crystal & symmetry & system & functional & remark & result \\
\hline
orthorhombic Ta1 Ti3 & Cmcm, orthorhombic & - & WC & doubtful: it includes the strain energy of another functional's geometry & formation energy 0.05 eV/atom \\
tetragonal C1 N3 Ru1 Ti3 & P4mm, tetragonal & - & HSE06 & - & volume 9.6 Å³/atom \\
Nb3Rh & Pm-3n & -0.5% uniaxial strain along [110] & PET-OMat-S (machine-learned potential) & - & energy relative to the unstrained cell 0.279 meV/atom; uniaxial stress, positive in tension -1.056 GPa \\
orthorhombic Ba1 Ca1 Mg1 & Imma, orthorhombic & - & PET-MAD-S 1.6 (machine-learned potential) & - & lowest optical phonon at the zone centre (negative if imaginary) 53.09 cm⁻¹ \\
orthorhombic Ge1 H1 K1 O2 & Cmcm, orthorhombic & - & PBEsol & doubtful & hole mass (harmonic mean over directions) 2.035 m_e \\
orthorhombic Ca1 La1 Pd1 & Cmcm, orthorhombic & - & SevenNet-l3i5 (machine-learned potential) & - & bulk modulus 34 GPa \\
triclinic Cd4 Mg1 S1 Se4 & P1, triclinic & - & PBEsol & - & hole mass (harmonic mean over directions) 0.275 m_e; shear modulus (Hill average) 15.68 GPa; Young's modulus (Hill average) 42.80 GPa; highest zone-centre vibration of the computed cell 324.4 cm⁻¹; energy of mixing from MgCd4S5 and MgCd4Se5 in the I-4 structure 0.659 meV/atom; Poisson's ratio (Hill average) 0.364 \\
cubic V1 Zn3 & Pm$\bar{3}$m, cubic & - & HSE06 & - & density of states within about 0.2 eV of the Fermi level 0.396 states/eV per atom; mean Fermi velocity 4.593 10⁵ m/s \\